First-principles data

Compound & Symmetry & Method & Bulk modulus [GPa] \\
\hline
MgCo$_{2}$SbO$_{6}$ & R3 & r²SCAN+U & 177 \\
EuPdIn & Pnma & r²SCAN & 67 \\
Sc$_{6}$CO$_{2}$N$_{2}$ & C2/m & r²SCAN & 161 \\
V6AlSb & Pm-3 & r²SCAN & 175 \\
CaLa3Ru & Pm-3m & r²SCAN & 39 \\
ZnBeTe$_{2}$ & R3m & r²SCAN+rVV10 & 56 \\
Ba$_{4}$HfRu$_{3}$O$_{12}$ & R-3m & r²SCAN & 133 \\
VPO$_{4}$ & Pnma & r²SCAN+U & 120 \\
ordered Zr$_{0.75}$Ti$_{0.25}$As & P3m1 & r²SCAN & 126 \\
La$_{5}$Pt$_{4}$Au & Immm & r²SCAN & 75 \\
RuBiAs & P2$_{1}$/c & r²SCAN & 111 \\
Sr$_{2}$Cu$_{2}$ZnO$_{2}$S$_{2}$ & I4/mmm & r²SCAN & 88 \\
Ca$_{2}$ScHfAs$_{4}$ & P2/m & r²SCAN & 73 \\
Cu$_{5}$Zn$_{3}$ & Cmmm & r²SCAN & 140 \\
ScAu5Zn4 & P4/mmm & r²SCAN & 129 \\
Zr$_{8}$Co$_{2}$C & C2/m & r²SCAN & 109 \\